Within DFT-r2SCAN, the (101) surface of FeThN2 in P4/mmm is found to have a γ_surf of 1.52 J/m^2. the (121) LaMoO3 surface in #62 was studied in DFT-r2SCAN, where its γ_surf equals 1.43 J/m^2. Within DFT-r2SCAN, the (010) Bi2CdInRb surface in #67 is found to have a γ_surf of 0.17 J/m^2. the (212) PtRh2Zr surface in #123 was studied in DFT-r2SCAN, where its γ_surf equals 2.47 J/m^2. the (112) Mg2Se4Si surface in #82 was studied in r2SCAN+rVV10, where its γ_surf equals 0.63 J/m^2. the (102) Ga4Sb2SeSn surface in #121 was studied in r2SCAN+rVV10, where its γ_surf equals 0.67 J/m^2. the (001) ordered Mn3Ge0.5Si0.5 surface in #123 was studied in DFT-r2SCAN, where its γ_surf equals 1.78 J/m^2. Within DFT-r2SCAN, the (102) Mn3MoSi4Sm2 surface in #115 is found to have a γ_surf of 1.70 J/m^2. Within DFT-r2SCAN, the (001) Fe6Mn2Ta surface in #141 is found to have a γ_surf of 2.46 J/m^2. Within DFT-r2SCAN, the (102) Fe3MnV4 surface in #115 is found to have a γ_surf of 2.55 J/m^2. Within r2SCAN+rVV10, the (20-1) ordered TlSbSe0.5S1.5 surface in #2 (remark: perhaps lowered by a distortion) is found to have a γ_surf of 0.27 J/m^2. Within DFT-r2SCAN, the (100) Co5Ni3 surface in #221 is found to have a γ_surf of 2.45 J/m^2. The (210) surface of CrGe in P213 was studied in DFT-r2SCAN, where its γ_surf equals 1.14 J/m^2. Within DFT-r2SCAN, the (01-18) BaF2HMnO2PY2 surface in #160 is found to have a γ_surf of 0.75 J/m^2. Within DFT-r2SCAN, the (110) AsLiSe2 surface in #9 is found to have a γ_surf of 0.18 J/m^2. the (010) In13P11S3 surface in #9 was studied in r2SCAN+rVV10, where its γ_surf equals 0.65 J/m^2. Within DFT-r2SCAN, the (10-11) NTi3 surface in #182 is found to have a γ_surf of 2.56 J/m^2. Within DFT-r2SCAN, the (001) Cu3GaIr6Pt2S16 surface in #121 (remark: may be polar) is found to have a γ_surf of 0.90 J/m^2. the (110) As2GaMn surface in #122 was studied in DFT-r2SCAN, where its γ_surf equals 0.69 J/m^2. Within DFT-r2SCAN, the (310) As3Ga4LiPb surface in #215 is found to have a γ_surf of 0.46 J/m^2. the (10-10) Ca3Ni5 surface in #194 was studied in DFT-r2SCAN, where its γ_surf equals 1.08 J/m^2. Within DFT-r2SCAN, the (041) surface of La2Co3NiB4 in C222 (no spin) is found to have a γ_surf of 1.98 J/m^2. the (110) AlFMoO4 surface in #15 was studied in DFT-r2SCAN, where its γ_surf equals 0.47 J/m^2. Within r2SCAN+rVV10, the (100) ordered Hg0.5Zn0.5SnSb2 surface in #82 is found to have a γ_surf of 0.52 J/m^2. Within DFT-r2SCAN, the (111) CaFeNbO6Sr surface in #15 is found to have a γ_surf of 1.25 J/m^2. The (11-20) surface of MnFe2O4 in R-3 was studied in r2SCAN+U, where its γ_surf equals 1.03 J/m^2. The (0001) surface of CaBe5P4 in P63mc was studied in DFT-r2SCAN (remark: may be polar), where its γ_surf equals 0.58 J/m^2. the (0001) Mg2O8V3 surface in #186 was studied in DFT-r2SCAN (remark: may be polar), where its γ_surf equals 1.17 J/m^2. The (210) surface of B2 CoAl in Pm-3m was studied in DFT-r2SCAN, where its γ_surf equals 2.67 J/m^2. Within DFT-r2SCAN, the (001) surface of CaLa3Fe2Ti2P2N6 in P4mm is found to have a γ_surf of 0.83 J/m^2. Within DFT-r2SCAN, the (103) Mn4NbSbSnTi surface in #123 is found to have a γ_surf of 1.34 J/m^2. Within r2SCAN+D4, the (100) face of arsenic triselenide (As2Se3) in #12 is found to have a γ_surf of 0.22 J/m^2.